Calculated properties

| formula | symmetry | case | theory | remark | ⁶⁹Ga isotropic hyperfine coupling [MHz] | ⁶⁹Ga anisotropic hyperfine parameter b (A∥ = a + 2b) [MHz] |
|---|---|---|---|---|---|---|
| beta-Ga2O3 | C2/m | Li-on-Ga substitution neighboring a Ti-on-Ga substitution (LiGa–TiGa), charge 0, spin 1/2, on the Ga site with 4 O at a mean 1.84 Å and the Ga site with 6 O at a mean 2.00 Å, about C1 symmetry, nucleus: Ga with 4 O at 1.82 to 1.86 Å, 3.3 Å from the atom with the most spin | r2SCAN on HSE06 geometries | the isotropic part lacks core polarization; in a test radical the isotropic part was over 25% off the all-electron value | -22.2 | 0.61 |
| GaN | - | Be-on-Ga substitution neighboring an In-on-Ga substitution (BeGa–InGa), charge 0, spin 1/2, about C1 symmetry, nucleus: Ga with 4 N at 1.91 to 1.94 Å, 1.94 Å from the atom with the most spin | HSE06 | the isotropic part lacks core polarization | -95.1 | -0.67 |
| GaAs | - | Pt-on-Ga substitution (PtGa), charge 0, spin 3/2, about Td symmetry, nucleus: Ga with 4 As at 2.45 to 2.46 Å, 6.92 Å from the atom with the most spin, mean of 12 alike | DD-PBE0 on HSE06 geometries | the ground state is unsure; the isotropic part lacks core polarization | 1.65 | 0.22 |